Compound, Space group, Theory, Remark, d15 [pC/N], d24 [pC/N], d31 [pC/N], d32 [pC/N], d33 [pC/N]
AlNbO4, Pnc2, r²SCAN, signs depend on the cell's orientation, -22.2, 21.9, -0.7, 2.8, -3.2